Computed values

Compound, Symmetry, Theory, Result
cubic ordered Sr₀.₅Ca₀.₅Pd₂, F4̄3m, r2SCAN, phonon-limited resistivity at 300 K along the best direction in r2SCAN 21.85 μΩ cm; ratio of the highest to the lowest resistivity by direction in r2SCAN 1; phonon-limited resistivity at 77 K by Ziman's formula in r2SCAN 4.36 μΩ cm; rise of the phonon-limited resistivity with temperature at 300 K in r2SCAN 0.347 % per K; Drude lifetime of the electrons at 300 K in r2SCAN 22.6 fs; plasma energy in r2SCAN 3.15 eV
orthorhombic CsCuHfS₃, Cmcm, r2SCAN, formation energy -1.5 eV per atom
orthorhombic TaRh₂B₂, Imm2, r2SCAN, "spin polarisation of the current, negative for the minority spin 0.0 %; lowest plasma frequency of any direction 2.53 eV; highest plasma frequency of any direction 4.57 eV; resistivity times mean free path 17.2 10⁻¹⁶ Ω m²; resistivity times mean free path, along the best axis 11.1 10⁻¹⁶ Ω m²; resistivity times mean free path, along the worst axis 24.8 10⁻¹⁶ Ω m²"
orthorhombic Tl₂BiF₅, Amm2, r²SCAN+rVV10, energy above competing phases 41 meV/atom
monoclinic Zn₃AsBr₃, Pm, r2SCAN, electronic permittivity by r2SCAN 4.76
rhombohedral Tl₂WO₃(TeO₃), R3m, DD-r²SCANH with spin-orbit coupling, computed band gap 3.9 eV
chalcopyrite CaGeN₂, -, LDA, volume 13 Å³ per atom
trigonal YAgCdP₂, P3m1, r²SCAN+rVV10, static dielectric constant 25
PtTl2, I4/mcm, r2SCAN, net magnetic moment 0.0 μB per atom
LiRaCl3, Pm-3m, r²SCAN+rVV10, density 4.82 g/cm³; energy above competing phases 4 meV/atom; cohesive energy 4.07 eV/atom
tetragonal YNiAsO, P4/nmm, linear response in r²SCAN, electron-phonon coupling λ in r2SCAN 0.62
monoclinic bismuth(I) chloride, C2/m, r²SCAN+rVV10, volume 31 Å³ per atom